{"compound": "amorphous oxide of Ga and Zn in the atomic ratio 5:1", "system": "O atom (bonded to 3 Ga; 3.77 Å from the defect) at an O vacancy holding one H (charge +1; as H on metal; the missing O was bonded to 3 Ga; nearest metals Ga at 1.9 Å, Ga at 2.0 Å, Ga at 2.3 Å, Ga at 3.4 Å and Ga at 3.4 Å)", "method": "HSE06 on r2SCAN geometries", "remark": "such values missed their lab check; a learned potential made the glass", "¹⁷O quadrupole coupling C_Q (eQV_zz/h) [MHz]": 6.25}
{"compound": "amorphous multicomponent oxide with In, Ga and Zn cations in a mole ratio of 1:1:4", "system": "O atom (bonded to 1 Ga and 2 Zn; 2.70 Å from the defect) at an O vacancy holding one H (charge -1; as H on metal; the missing O was bonded to 1 In and 2 Zn; nearest metals Zn at 1.6 Å, Zn at 1.8 Å, In at 1.8 Å, In at 2.8 Å and Zn at 2.8 Å)", "method": "r2SCAN", "remark": "such values missed their lab check; a learned potential made the glass; metals trap two of the electrons, and in HSE06 such forms are almost never as stable as charge +1", "¹⁷O quadrupole coupling C_Q (eQV_zz/h) [MHz]": 4.95, "η (EFG)": 0.54}
{"compound": "amorphous oxide of In and Ga in the atomic ratio 1:2", "system": "O atom (bonded to 2 Ga; 3.26 Å from the defect) at an O vacancy holding two H (charge +2; as one H on metal and a hydroxyl; the missing O was bonded to 3 Ga; nearest metals Ga at 1.8 Å, Ga at 2.3 Å, Ga at 2.7 Å, Ga at 3.0 Å and Ga at 3.0 Å)", "method": "r2SCAN", "remark": "such values missed their lab check; a learned potential made the glass", "¹⁷O quadrupole coupling C_Q (eQV_zz/h) [MHz]": -6.82, "η (EFG)": 0.46}
{"compound": "amorphous oxide of In and Ga in the atomic ratio 1:5", "system": "O atom (bonded to 3 Ga at 1.88 to 1.98 Å), defect-free, quenched sample 7", "method": "r2SCAN with semicore states", "remark": "such values missed their lab check; a learned potential made the glass", "¹⁷O quadrupole coupling C_Q (eQV_zz/h) [MHz]": 4.04}
{"compound": "amorphous oxide of Ga and Zn in the atomic ratio 2:1", "system": "O atom (bonded to 2 Ga and 1 Zn at 1.83 to 1.95 Å) (the lower in coupling of 2 such), defect-free, quenched sample 5", "method": "r2SCAN with semicore states", "remark": "such values missed their lab check; a learned potential made the glass", "¹⁷O quadrupole coupling C_Q (eQV_zz/h) [MHz]": -4.37}
{"compound": "amorphous multicomponent oxide with In, Ga and Zn cations in a mole ratio of 2:1:1", "system": "O atom (bonded to 4 In; 3.34 Å from the defect) at an O vacancy holding one H (charge -1; as H on metal; the missing O was bonded to 1 In, 1 Ga and 1 Zn; nearest metals Zn at 1.5 Å, Ga at 1.8 Å, In at 2.0 Å, Ga at 2.7 Å and Zn at 3.5 Å)", "method": "r2SCAN", "remark": "such values missed their lab check; a learned potential made the glass; the structure isn't a minimum in HSE06; it may ionize in a larger cell; metals trap two of the electrons, and in HSE06 such forms are almost never as stable as charge +1", "¹⁷O quadrupole coupling C_Q (eQV_zz/h) [MHz]": -1.06, "η (EFG)": 0.29}
{"compound": "amorphous oxide of Ga and Zn in the atomic ratio 1:5", "system": "O atom (bonded to 4 Zn at 1.87 to 2.16 Å), defect-free, quenched sample 5", "method": "r2SCAN with semicore states", "remark": "such values missed their lab check; a learned potential made the glass", "¹⁷O quadrupole coupling C_Q (eQV_zz/h) [MHz]": 2.50}
{"compound": "amorphous In-Ga-Zn oxide (In:Ga:Zn = 2:3:1)", "system": "O atom (bonded to 1 In, 1 Ga and 1 Zn; to 2 In, 1 Ga and 1 Zn without the defect; 1.90 Å from the defect) at an O vacancy (charge +2; the missing O was bonded to 2 In, 1 Ga and 1 Zn; nearest metals In at 2.0 Å, Zn at 2.0 Å, In at 2.4 Å, Ga at 2.6 Å and Ga at 3.6 Å)", "method": "HSE06 on r2SCAN geometries", "remark": "such values missed their lab check; a learned potential made the glass", "¹⁷O quadrupole coupling C_Q (eQV_zz/h) [MHz]": 4.08}
{"compound": "amorphous oxide of Ga and Zn in the atomic ratio 1:1", "system": "O atom (bonded to 2 Ga and 1 Zn at 1.87 to 1.97 Å), defect-free, quenched sample 5", "method": "r2SCAN with semicore states", "remark": "such values missed their lab check; a learned potential made the glass", "¹⁷O quadrupole coupling C_Q (eQV_zz/h) [MHz]": 5.33}
{"compound": "low-density amorphous InGaZnO4 (5.24 g/cm³)", "system": "O atom (bonded to 1 In, 1 Ga and 1 Zn; 3.13 Å from the defect) at an O vacancy with one H 2.8 Å away (charge -1; as H on metal; the missing O was bonded to 2 Ga and 2 Zn; the metals nearest to the vacant site are Ga at 1.5 Å, Ga at 1.6 Å, Zn at 2.5 Å, Zn at 2.8 Å and Ga at 3.6 Å)", "method": "LAK on r2SCAN geometries", "remark": "such values missed their lab check; a learned potential made the glass; metals trap two of the electrons, and in HSE06 such forms are almost never as stable as charge +1", "¹⁷O quadrupole coupling C_Q (eQV_zz/h) [MHz]": -5.18}
{"compound": "amorphous In-Ga-Zn oxide (In:Ga:Zn = 3:2:1)", "system": "O atom (neighbours Ga at 1.88 Å (which has 4 O), Zn at 2.07 Å (4 O), In at 2.10 Å (4 O), Zn at 2.49 Å (5 O); 2.48 Å from the defect) at an O vacancy (charge +2; the missing O was bonded to 1 In, 1 Ga and 2 Zn; nearest metals In at 2.2 Å, Zn at 2.3 Å, Ga at 2.5 Å, Zn at 2.6 Å and In at 3.6 Å)", "method": "HSE06 on r2SCAN geometries", "remark": "such values missed their lab check; a learned potential made the glass; includes a lasting rearrangement of the glass", "¹⁷O quadrupole coupling C_Q (eQV_zz/h) [MHz]": -4.81, "η (EFG)": 0.78}
{"compound": "amorphous oxide of In and Ga in the atomic ratio 3:1", "system": "O atom (neighbours Ga at 1.88 Å (which has 4 O), In at 2.09 Å (5 O), In at 2.15 Å (5 O); 2.45 Å from the defect) at an O vacancy holding one H (charge +1; as H on metal; the missing O was bonded to 3 In and 1 Ga; nearest metals Ga at 1.8 Å, In at 2.2 Å, In at 2.3 Å, In at 2.8 Å and Ga at 3.4 Å)", "method": "LAK on r2SCAN geometries", "remark": "such values missed their lab check; a learned potential made the glass", "¹⁷O quadrupole coupling C_Q (eQV_zz/h) [MHz]": 5.35, "η (EFG)": 0.44}